Calculated properties

Sc$_2$GaTe (P6$_3$/mmc) was studied in r²SCAN, where its modulus of elasticity in shear equals 36 GPa and its E equals 91 GPa.